According to PBEsol+DMFT, tetragonal Sc2HfPd (space group P4/mmm, no. 123) has a largest persistent d-electron local moment in the paramagnet of 0.000 Bohr magnetons, a max. d-shell μ_inst of 0.737 Bohr magnetons and a m*/m_band of 1.001.

At the PBEsol+DMFT level, orthorhombic ScTiCo2 (space group Cmmm, no. 65) shows a largest persistent d-electron local moment in the paramagnet of 0.351 Bohr magnetons, a max. d-shell μ_inst of 1.614 Bohr magnetons and a m*/m_band of 1.625.

According to PBEsol+DMFT, rhombohedral FeRh2In (space group R-3m, no. 166) (biaxial ε_∥ = +1%, (0001) plane) (remark: not the ground state) has a largest persistent d-electron local moment in the paramagnet of 3.057 Bohr magnetons and a max. d-shell μ_inst of 3.167 Bohr magnetons.

At the PBEsol+DMFT level, tetragonal Nb8Ag (space group I4/mmm, no. 139) shows a largest persistent d-electron local moment in the paramagnet of 0.124 Bohr magnetons, a max. d-shell μ_inst of 1.757 Bohr magnetons and a m*/m_band of 1.118.

According to PBEsol+DMFT, cubic NiAlAs (space group F-43m, no. 216) (keeping the NiAlP lattice) has a largest persistent d-electron local moment in the paramagnet of 0.020 Bohr magnetons, a max. d-shell μ_inst of 0.926 Bohr magnetons and a m*/m_band of 1.068.

At the PBEsol+DMFT level, rhombohedral PtNiSi4 (space group R-3m, no. 166) shows a largest persistent d-electron local moment in the paramagnet of 0.024 Bohr magnetons, a max. d-shell μ_inst of 0.988 Bohr magnetons and a m*/m_band of 1.045.

According to PBEsol+DMFT, tetragonal Ni5SnSb (space group P4/mmm, no. 123) has a largest persistent d-electron local moment in the paramagnet of 0.069 Bohr magnetons, a max. d-shell μ_inst of 0.982 Bohr magnetons and a m*/m_band of 1.389.

At the PBEsol+DMFT level, RhSc3S6 (space group R-3) shows a largest persistent d-electron local moment in the paramagnet of 0.000 Bohr magnetons and a max. d-shell μ_inst of 1.170 Bohr magnetons.

According to PBEsol+DMFT, orthorhombic ZrTiPbO2 (space group Cmcm, no. 63) has a largest persistent d-electron local moment in the paramagnet of 0.898 Bohr magnetons, a max. d-shell μ_inst of 1.622 Bohr magnetons and a m*/m_band of 2.303.

At the PBEsol+DMFT level, tetragonal VPt3Zn2 (space group P4/mmm, no. 123) shows a largest persistent d-electron local moment in the paramagnet of 0.481 Bohr magnetons, a max. d-shell μ_inst of 1.981 Bohr magnetons and a m*/m_band of 1.282.

At the PBEsol+DMFT level, Nb (space group Im-3m) (+1% biaxial strain in the (001) plane) shows a largest persistent d-electron local moment in the paramagnet of 0.160 Bohr magnetons, a max. d-shell μ_inst of 1.745 Bohr magnetons and a m*/m_band of 1.127.

At the PBEsol+DMFT level, cubic RuNiP (space group F-43m, no. 216) shows a largest persistent d-electron local moment in the paramagnet of 0.070 Bohr magnetons, a max. d-shell μ_inst of 1.454 Bohr magnetons and a m*/m_band of 1.192.

At the PBEsol+DMFT level, tetragonal SrLaNi2N2 (space group P-4m2, no. 115) shows a largest persistent d-electron local moment in the paramagnet of 0.166 Bohr magnetons, a max. d-shell μ_inst of 0.973 Bohr magnetons and a m*/m_band of 1.429.

At the PBEsol+DMFT level, tetragonal RuGa3 (space group P42/mnm, no. 136) shows a largest persistent d-electron local moment in the paramagnet of 0.000 Bohr magnetons and a max. d-shell μ_inst of 1.429 Bohr magnetons.

At the PBEsol+DMFT level, trigonal VSnS2Se2 (space group P-3m1, no. 164) (biaxial ε_∥ = -2%, (0001) plane) shows a largest persistent d-electron local moment in the paramagnet of 0.827 Bohr magnetons, a max. d-shell μ_inst of 1.970 Bohr magnetons and a m*/m_band of 1.819.

At the PBEsol+DMFT level, rhombohedral TaW3Mo3Al (space group R3, no. 146) shows a largest persistent d-electron local moment in the paramagnet of 0.050 Bohr magnetons, a max. d-shell μ_inst of 1.742 Bohr magnetons and a m*/m_band of 1.048.

According to PBEsol+DMFT, cubic MgRh2Ga (space group Fm-3m, no. 225) has a largest persistent d-electron local moment in the paramagnet of 0.023 Bohr magnetons, a max. d-shell μ_inst of 1.096 Bohr magnetons and a m*/m_band of 1.110.

At the PBEsol+DMFT level, orthorhombic K2Li2TiTe4 (space group C222, no. 21) shows a largest persistent d-electron local moment in the paramagnet of 0.031 Bohr magnetons and a max. d-shell μ_inst of 1.558 Bohr magnetons.

At the PBEsol+DMFT level, HfTaNbC2 (space group Imm2) shows a largest persistent d-electron local moment in the paramagnet of 0.020 Bohr magnetons, a max. d-shell μ_inst of 1.675 Bohr magnetons and a m*/m_band of 1.031.

At the PBEsol+DMFT level, NbNiCo4 (space group F-43m) shows a largest persistent d-electron local moment in the paramagnet of 0.507 Bohr magnetons, a max. d-shell μ_inst of 1.757 Bohr magnetons and a m*/m_band of 1.898.

At the PBEsol+DMFT level, Ta5Mo (space group Cmmm) shows a largest persistent d-electron local moment in the paramagnet of 0.050 Bohr magnetons, a max. d-shell μ_inst of 1.720 Bohr magnetons and a m*/m_band of 1.011.

At the PBEsol+DMFT level, tetragonal perovskite monostrontium ruthenate (space group I4/mcm, no. 140) (biaxial ε_∥ = -1%, (110) plane) shows a largest persistent d-electron local moment in the paramagnet of 1.152 Bohr magnetons, a max. d-shell μ_inst of 1.824 Bohr magnetons and a m*/m_band of 2.472.

At the PBEsol+DMFT level, Sc2FeCuCo4C2 (space group I4/mmm) (at 8 GPa) shows a largest persistent d-electron local moment in the paramagnet of 0.363 Bohr magnetons, a max. d-shell μ_inst of 1.749 Bohr magnetons and a m*/m_band of 1.407.

At the PBEsol+DMFT level, cubic MgZrRu4 (space group F-43m, no. 216) shows a largest persistent d-electron local moment in the paramagnet of 0.198 Bohr magnetons, a max. d-shell μ_inst of 1.553 Bohr magnetons and a m*/m_band of 1.257.

According to PBEsol+DMFT, tetragonal Zr2MoAg (space group P4/mmm, no. 123) has a largest persistent d-electron local moment in the paramagnet of 0.105 Bohr magnetons, a max. d-shell μ_inst of 1.710 Bohr magnetons and a m*/m_band of 1.035.

At the PBEsol+DMFT level, tetragonal AlTiTa (space group P4/nmm, no. 129) shows a largest persistent d-electron local moment in the paramagnet of 0.203 Bohr magnetons, a max. d-shell μ_inst of 1.629 Bohr magnetons and a m*/m_band of 1.127.

According to PBEsol+DMFT, Ba2NiCuAs2 (space group P-6m2) (on the lattice of Ba2NiAuAs2) has a largest persistent d-electron local moment in the paramagnet of 0.462 Bohr magnetons, a max. d-shell μ_inst of 0.987 Bohr magnetons and a m*/m_band of 2.309.

At the PBEsol+DMFT level, tetragonal Sr2NbO4 (space group I4/mmm, no. 139) shows a largest persistent d-electron local moment in the paramagnet of 0.366 Bohr magnetons, a max. d-shell μ_inst of 1.492 Bohr magnetons and a m*/m_band of 1.402.

According to PBEsol+DMFT, hexagonal CrNiP (space group P-62m, no. 189) has a largest persistent d-electron local moment in the paramagnet of 2.342 Bohr magnetons and a max. d-shell μ_inst of 2.942 Bohr magnetons.

According to PBEsol+DMFT, trigonal Co3Ag2Ni3 (space group P3m1, no. 156) has a largest persistent d-electron local moment in the paramagnet of 1.097 Bohr magnetons, a max. d-shell μ_inst of 1.703 Bohr magnetons and a m*/m_band of 2.573.

According to PBEsol+DMFT, tetragonal Mn3AsTe4 (space group I-42m, no. 121) (remark: not the ground state) has a largest persistent d-electron local moment in the paramagnet of 4.131 Bohr magnetons and a max. d-shell μ_inst of 4.186 Bohr magnetons.

According to PBEsol+DMFT, cubic ZrPdAgSn (space group F-43m, no. 216) has a largest persistent d-electron local moment in the paramagnet of 0.004 Bohr magnetons, a max. d-shell μ_inst of 0.724 Bohr magnetons and a m*/m_band of 1.005.